ωB97M-V//PBE0-D3(BJ) gives the gas-phase reaction NbF4(OtBu) → NbF4 + OtBu (remark: not checked against measurements) a DH_298 (bond dissociation enthalpy) of 389.5 kJ mol⁻¹, a G(products) − G(reactants) at 298 K and 1 bar of 336 kJ mol⁻¹, a G(products) − G(reactants) at 500 K and 1 bar of 297 kJ mol⁻¹ and a G(products) − G(reactants) at 700 K and 1 bar of 258 kJ mol⁻¹. PBE0-D3(BJ) predicts that the gas-phase reaction SnMe2 → SnMe + Me (remark: spin-orbit coupling is treated only roughly) has a DH_298 (bond dissociation enthalpy) of 225.2 kJ mol⁻¹ and a ΔS_rxn at 298 K and 1 bar of 134 J/(mol K). CCSD(T)//PBE0-D3(BJ) predicts that the gas-phase reaction ReCp(CO)2(NMe3) → ReCp(CO)(NMe3) + CO (remark: not checked against measurements) has a DH_298 (bond dissociation enthalpy) of 256.8 kJ mol⁻¹. ωB97M-V//PBE0-D3(BJ) predicts that the gas-phase reaction GeCl2(CO) → GeCl2 + CO (remark: not checked against measurements; a ligand is only loosely held) has a DH_298 (bond dissociation enthalpy) of 9.9 kJ mol⁻¹, a G(products) − G(reactants) at 298 K and 1 bar of -25 kJ mol⁻¹, a G(products) − G(reactants) at 500 K and 1 bar of -50 kJ mol⁻¹ and a G(products) − G(reactants) at 700 K and 1 bar of -76 kJ mol⁻¹. PBE0-D3(BJ) gives the gas-phase reaction Mg(acac)2(thf) → Mg(acac)2 + THF (acac: acetylacetonato, thf: tetrahydrofuran) (remark: not checked against measurements) a DH_298 (bond dissociation enthalpy) of 50.3 kJ mol⁻¹ and a ΔS_rxn at 298 K and 1 bar of 162 J/(mol K). CCSD(T)//PBE0-D3(BJ) predicts that the gas-phase reaction Ti(NMe2)3(NC4H8) → Ti(NMe2)3 + NC4H8 (NC4H8: pyrrolidino) (remark: not checked against measurements) has a DH_298 (bond dissociation enthalpy) of 347.5 kJ mol⁻¹. PBE0-D3(BJ) predicts that the gas-phase reaction InF2(OH) → InF2 + OH (remark: not checked against measurements) has a DH_298 (bond dissociation enthalpy) of 319.4 kJ mol⁻¹ and a ΔS_rxn at 298 K and 1 bar of 144 J/(mol K). r2SCAN-D4//PBE0-D3(BJ) predicts that the gas-phase reaction Ca(OMe)2 → Ca(OMe) + OMe (remark: not checked against measurements) has a DH_298 (bond dissociation enthalpy) of 378.4 kJ mol⁻¹. ωB97M-V//PBE0-D3(BJ) gives the gas-phase reaction AlEt3(C2H4) → AlEt3 + C2H4 (remark: this method missed its lab check; a ligand is only loosely held) a DH_298 (bond dissociation enthalpy) of 36.3 kJ mol⁻¹, a G(products) − G(reactants) at 298 K and 1 bar of -7 kJ mol⁻¹, a G(products) − G(reactants) at 500 K and 1 bar of -37 kJ mol⁻¹ and a G(products) − G(reactants) at 700 K and 1 bar of -65 kJ mol⁻¹. PBE0-D3(BJ) predicts that the gas-phase reaction Ge(NH2)2(NMe2)2 → Ge(NH2)(NMe2)2 + NH2 (remark: not checked against measurements) has a DH_298 (bond dissociation enthalpy) of 345.0 kJ mol⁻¹ and a ΔS_rxn at 298 K and 1 bar of 175 J/(mol K). r2SCAN-D4//PBE0-D3(BJ) gives the gas-phase reaction GeCl2(OH)2 → GeCl2(OH) + OH (remark: not checked against measurements) a DH_298 (bond dissociation enthalpy) of 397.5 kJ mol⁻¹. r2SCAN-D4//PBE0-D3(BJ) gives the gas-phase reaction IrCp(C2H4)(CO) → IrCp(C2H4) + CO (remark: not checked against measurements) a DH_298 (bond dissociation enthalpy) of 281.5 kJ mol⁻¹.